Computed values

## Ba3AlAs3 (space group Cmce), neutral As vacancy (next to 2 Al), 28-atom cell
DFT-PBEsol results
maximum host-atom displacement: 0.481 Å